Computed values

WRh3Al2 [P4/mmm] by DFT-PBEsol → mean density of states in a window of roughly ±0.2 eV centred on E_F 0.327 states/eV per atom, polycrystalline shear modulus in the Voigt-Reuss-Hill approximation 137.8 GPa, Young's modulus (Voigt–Reuss–Hill average) 348.5 GPa, stiffness matrix element C11 454.6 GPa, stiffness matrix element C12 122.5 GPa, stiffness matrix element C13 177.7 GPa
Ba2Au4Sn3Sb [C222], Cs replacing Ba (Cs_Ba), on 1 of 6 sublattice sites by rev-vdW-DF2 (remark: doubtful: it includes the strain energy of another functional's geometry) → substitution energy 1.83 eV
Sc2Pt2Ga, (100) film, about 8 Å thick (on the ordered crystal's own axes), with In for the outermost Ga by DFT-r2SCAN → mean density of states in a window of roughly ±0.2 eV centred on E_F 0.628 states/eV per atom
Mg4Ru2IrAu [C2/m] by DFT-PBEsol (remark: doubtful: the average over energy may be far from the value at the Fermi level itself, and can even change the other way) → mean density of states in a window of roughly ±0.4 eV centred on E_F 1.047 states/eV per atom
CeScSb [I4/mmm] by DFT-r2SCAN → calculated electronic band gap 0.00 eV
Mg2RhAl3 [P6_3/mmc], neutral Mg-on-Rh antisite defect (Mg_Rh), 36-atom simulation cell by DFT-PBEsol → mean density of states in a window of roughly ±0.4 eV centred on E_F 0.358 states/eV per atom
Y5CS5 [C2/m], (010) facet, 8.1 Å thick layer by DFT-PBEsol → E_vac − E_F 3.16 eV
MgZrAl [P-62m], (10-10) surface, 20.4 Å film by DFT-PBEsol → mean density of states in a window of roughly ±0.2 eV centred on E_F 0.720 states/eV per atom